Simulation summary

crystal; space group; functional; result
Sc12Co6Te; Im-3; r2SCAN; magnetization M 0.06 μ_B/atom
(101)-oriented tetragonal Al₂AsSe surface; P4/mmm; r2SCAN; surface energy per unit area 0.21 J/m²
(112̄0)-oriented trigonal ordered Mg₀.₈Cd₀.₂Se surface; P3m1; r²SCAN+rVV10; ionization energy 6.21 eV
trigonal HgAs₂; P3̄m1; r²SCAN+D4; B0 25 GPa
tetragonal ZnCN₂; I4̄2d; HSE06; theoretical smallest direct gap 5.34 eV
trigonal Fe₂Si; P3̄m1; r2SCAN; atomic volume 10.6 Å^3/atom
rhombohedral ScZn₂SbO₆; R3; HSE06; ΔHf -2.05 eV atom⁻¹
orthorhombic HfMgSc₂; Pmm2; r²SCAN+rVV10; B0 63 GPa